Computed values

## bare (100) face of TiN vs. amorphous SiO₂ with 4.1 OH per nm², initial uptake of tricarbonyl(trimethylenemethane)ruthenium after the inhibitor butanal (100 Pa; a full layer wherever it stays), at 10 Pa precursor
transition-state theory on rev-vdW-DF2//r2SCAN+rVV10 (no better than guessing on published processes) results
remark: this method missed its lab check on sticking probabilities; first steps on ideal surfaces, not a film's selectivity; one patch of a glass that a learned potential made; the limits are for a further step that takes 1 s or no time; the reference surface relaxed to a lower form; the slab has a lower form; this approach missed its lab check on selectivity; uptake on TiN(100) is rough
lower end of the estimated range of log10 of the TiN(100) versus SiO₂ uptake-rate ratio at 250 °C: -20.7
lower end of the estimated range of log10 of the TiN(100) versus SiO₂ uptake-rate ratio at 350 °C: -18.8
upper limit of the common logarithm of the ratio of the uptake rate on the (100) surface of TiN to that on SiO₂ at 250 °C: -18.3
upper limit of the common logarithm of the ratio of the uptake rate on the (100) surface of TiN to that on SiO₂ at 350 °C: -13.3